With r2SCAN meta-GGA, we obtain for a Ga atom (bonded to 4 O; 2.34 Å from the defect) at interstitial H (charge +1; as a hydroxyl; nearest metals Ga at 2.3 Å, Zn at 2.5 Å, In at 2.6 Å, Ga at 2.8 Å and Zn at 3.4 Å) in low-density amorphous InGaZnO4 (5.24 g/cm³) (remark: such values missed their lab check; a learned potential made the glass; includes a lasting rearrangement of the glass) a C_Q(⁷¹Ga) of -11.9 MHz and an electric field gradient asymmetry parameter of 0.53.